Simulation summary

A Ca-on-Ga substitution complexed with a F-on-N substitution (Ca_Ga–F_N) in wurtzite gallium mononitride (space group P6₃mc, hexagonal) (defect charge +1, Cs point symmetry) was studied in PBEsol at r2SCAN's lattice, where its average distance between the defect F atom and 2 neighboring Ga atoms equals 2.132 angstrom.